DFT-r2SCAN run on Mg2CdS3 in Cmc21 finished: E_f = -1.37 eV per atom
DFT-r2SCAN run on NiMn2N2 in #139 finished: E_f = -0.47 eV per atom
DFT-PBEsol run on Zr3Ru4Ga in #123 finished: E_f = -0.58 eV per atom
r2SCAN+rVV10 run on CaSn2F6 in #14 finished: E_f = -3.00 eV per atom
DFT-r2SCAN run on NaPt3Ga2 in #191 finished: E_f = -0.64 eV per atom
DFT-HSE06 run on Zr7GeMo4O16(PO4)8 in #1 finished: E_f = -2.66 eV per atom
r2SCAN+rVV10 run on HfAsSe in #71 finished: E_f = -1.23 eV per atom
r2SCAN+D4 run on Si8Se7S in P-1 finished: E_f = 0.00 eV per atom